Calculated properties

crystal	space group	case	theory	remark	result
V4SiS8	F-43m	cell parameters taken from V4SiSe8	DFT-HSE06	-	computed bandgap 0.00 eV
TiPdIn	Cmcm	-	MACE-MPA-0 (machine-learned potential)	without LO-TO splitting	highest optical phonon frequency at Γ 176 cm⁻¹
Mg2Al2S3Te2	P-3m1	-	r2SCAN+D3(BJ)	-	reciprocal of the direction-averaged inverse hole effective mass 0.371 mₑ
Bi3ScS3Te3	Pm	-	rVV10	-	computed E_g (direct) 0.941 eV
ZrSn2	I4/mcm	-	DFT-HSE06	-	mean density of states in a window of roughly ±0.2 eV centred on E_F 0.345 states/eV per atom; c11 50.05 GPa; c12 57.39 GPa; c13 18.17 GPa; c33 103.6 GPa; c44 35.23 GPa
HgHBr	P1	-	r2SCAN50	-	computed bandgap 4.93 eV
Hg4Si3GeTe4	P3m1	-	rVV10	-	volume per atom 28.7 Å3/atom
SbAsSSe2	C2/m	-	HSE06+D3(BJ)	doubtful: the gap is so narrow that the bands may be crossed or inverted	computed bandgap 0.11 eV
WMoVCrC2	P4mm	-	DFT-HSE06	-	K_0 336 GPa
Mg3Pt2Au	P4/mmm	+1.5% biaxial strain in the (110) plane	DFT-r2SCAN	-	volume per atom 16.4 Å3/atom
Sn6S3Te2Se	Cm	-	DFT-r2SCAN	doubtful: the reference from which the result counts may be unsound	energy of mixing ΔE_mix (reference states: Sn2STe and Sn2SSe, both in space group Cm) 3.432 meV atom⁻¹
Ti2MnVPt4	Cmmm	-	DFT-PBEsol	doubtful; without LO-TO splitting	highest optical phonon frequency at Γ 283 cm⁻¹
RuCoGa2	P4/mmm	on the lattice of RuPtGa2	DFT-PBEsol	-	magnetization M 0.07 μ_B/atom
K2SnBr4	C2/m	-	DFT-PBEsol	-	lowest Γ-point phonon frequency excluding acoustic modes (imaginary reported as negative) 42.76 cm⁻¹; relative permittivity ε_r (electronic contribution, averaged over directions) 3.805; direction-averaged n(0) 1.951
Ga2TeSe	R3m	+3% biaxial strain in the (0001) plane	r2SCAN+D3(BJ)	-	elastic strain energy 14.60 meV atom⁻¹; ⟨σ_∥⟩ (tension positive) 2.779 GPa
Mn2HfGeN4	Cm	-	DFT-PBEsol	not the ground state	magnetization M 1.25 μ_B/atom